DFT results

AgCd2CoF8 (space group Cmmm, orthorhombic)
functional: r²SCAN+U
EFG V_zz (Ag): 11.1 ×10²¹ V/m²
asymmetry parameter of the electric field gradient at Ag: 0.12
EFG V_zz (Cd): 4.95 ×10²¹ V/m²
asymmetry parameter of the electric field gradient at Cd: 0.12
EFG V_zz (Co): -11.3 ×10²¹ V/m²
asymmetry parameter of the electric field gradient at Co: 0.94

MgZn6Ga6 (space group P6/mmm)
functional: DFT (r2SCAN)
EFG V_zz (Mg): 1.34 ×10²¹ V/m²
asymmetry parameter of the electric field gradient at Mg: 0.00
Mg quadrupolar coupling constant C_Q (absolute value): 6.43 MHz
highest Mg NQR frequency: 1.93 MHz
EFG V_zz (Zn): 2.09 ×10²¹ V/m²
asymmetry parameter of the electric field gradient at Zn: 0.77

Mn3FeNb8O24 (space group P2)
functional: r²SCAN+U
EFG V_zz (Fe): 21.0 ×10²¹ V/m²
asymmetry parameter of the electric field gradient at Fe: 0.34

CsGaGeO4 (space group P6_3, hexagonal)
functional: DFT (r2SCAN)
EFG V_zz (Cs): -3.76 ×10²¹ V/m²
asymmetry parameter of the electric field gradient at Cs: 0.00
Cs quadrupolar coupling constant C_Q (absolute value): 0.312 MHz
highest Cs NQR frequency: 0.067 MHz
EFG V_zz (Ga): 1.63 ×10²¹ V/m²
asymmetry parameter of the electric field gradient at Ga: 0.00

ordered Hf0.125Zr0.625Ti0.25 (space group Immm, orthorhombic)
functional: DFT (r2SCAN)
EFG V_zz (Hf): -3.82 ×10²¹ V/m²
asymmetry parameter of the electric field gradient at Hf: 0.29
Hf quadrupolar coupling constant C_Q (absolute value): 312 MHz
highest Hf NQR frequency: 66.2 MHz
EFG V_zz (Ti): -1.14 ×10²¹ V/m²
asymmetry parameter of the electric field gradient at Ti: 0.33

AgBS4O14 (space group P2_1/c, monoclinic)
functional: DFT (r2SCAN)
EFG V_zz (Ag): -2.74 ×10²¹ V/m²
asymmetry parameter of the electric field gradient at Ag: 0.62
EFG V_zz (B): -0.34 ×10²¹ V/m²
asymmetry parameter of the electric field gradient at B: 0.62
B quadrupolar coupling constant C_Q (absolute value): 0.333 MHz
highest B NQR frequency: 0.177 MHz

NaPaPuS4 (space group Imma)
functional: r²SCAN+rVV10
EFG V_zz (Na): -0.122 ×10²¹ V/m²
asymmetry parameter of the electric field gradient at Na: 0.62
Na quadrupolar coupling constant C_Q (absolute value): 0.307 MHz
highest Na NQR frequency: 0.163 MHz

Ba2Ca2Sb2S (space group I4/mmm)
functional: r²SCAN+rVV10
EFG V_zz (Ba): -7.68 ×10²¹ V/m²
asymmetry parameter of the electric field gradient at Ba: 0.00
Ba quadrupolar coupling constant C_Q (absolute value): 43.8 MHz
highest Ba NQR frequency: 21.9 MHz
EFG V_zz (Ca): -5.11 ×10²¹ V/m²
asymmetry parameter of the electric field gradient at Ca: 0.12

C2H6Cd (space group P21/c)
functional: r²SCAN+rVV10
EFG V_zz (Cd): -52.3 ×10²¹ V/m²
asymmetry parameter of the electric field gradient at Cd: 0.07

Nb3AuGa (space group P2_13, cubic)
functional: DFT (r2SCAN)
EFG V_zz (Nb): 4.95 ×10²¹ V/m²
asymmetry parameter of the electric field gradient at Nb: 0.88
Nb quadrupolar coupling constant C_Q (absolute value): 38.3 MHz
highest Nb NQR frequency: 5.96 MHz
EFG V_zz (Ga): -3.80 ×10²¹ V/m²
asymmetry parameter of the electric field gradient at Ga: 0.00

TlCuThSe3 (space group Cmcm, orthorhombic)
functional: r²SCAN+rVV10
EFG V_zz (Tl): 3.71 ×10²¹ V/m²
asymmetry parameter of the electric field gradient at Tl: 0.40
EFG V_zz (Cu): -0.40 ×10²¹ V/m²
asymmetry parameter of the electric field gradient at Cu: 0.70
Cu quadrupolar coupling constant C_Q (absolute value): 2.12 MHz
highest Cu NQR frequency: 1.14 MHz

CaAu2F12 (space group P-4m2, tetragonal)
functional: r²SCAN+rVV10
EFG V_zz (Ca): -0.59 ×10²¹ V/m²
asymmetry parameter of the electric field gradient at Ca: 0.00
Ca quadrupolar coupling constant C_Q (absolute value): 0.578 MHz
highest Ca NQR frequency: 0.124 MHz